[PBEsol] YFeCuGe2 in P21/m, (011) surface: surface energy = 1.6 J/m²
[r2SCAN] MgTi₅Cr₆Ge₆ (magnesium titanium chromium germanide) in Amm2, #38, (011) surface plane: surface energy = 2.0 J/m²